DFT results

crystal	symmetry	case	expt.	theory	remark	surface energy [J m⁻²]
hcp Al	P63/mmc	(10-10) surface, 12.4 Å film	Al (Fm-3m): mean surface energy = 0.98 J/m² (solid-vapor surface)	revPBE	-	0.79
CoAgSi4 (11-20) surface	R-3m	7.6 Å film	-	DFT (PBE)	doubtful: it includes the strain energy of another functional's geometry	0.94
Cd2SSe	P4/mmm	(110) surface, 5.5 Å film	-	PET-MAD-S 1.6 (machine-learned potential)	-	0.28
TiGaSb (100) surface	Fdd2	6.7 Å film	-	DFT (PBE)	-	1.14